Computed values

formula  case  theory  remark  result
Cl_i defect in an MIM stack, Ru(0001)/a-HfO₂/Ru(0001)  separation of 1.8 Å from the electrode's top atomic plane facing interface 1, areal concentration 10.5×10¹³ cm⁻²  LAK  one site in one model; not checked against measurements  E_f(E_F,electrode) relative to molecular Cl₂ -1.28 eV
La on Al's site in a stack of amorphous Al₂O₃ between TiN(001) electrodes with 5.2 more O per nm²  6-fold O-coordinated site in a-Al₂O₃, 6.3 Å from the electrode's outermost plane at interface 1, 8.6×10¹³ cm⁻²  DFT-r2SCAN  one site in one model; includes a wider rearrangement of the stack; not checked against measurements  formation energy at the electrode's Fermi level (against double hcp La and fcc Al) 1.88 eV
F on N's site in a stack of monoclinic HfO2(010) between TiN(001) electrodes with 7.5 more O per nm²  in the electrode's outer plane at interface 1, at a site bonded to 5 Ti, 9.4×10¹³ per cm²  LAK  one site in one model; includes a wider rearrangement of the stack; not checked against measurements  defect formation energy at the electrode Fermi level, referenced to F₂ and N₂ molecules -3.65 eV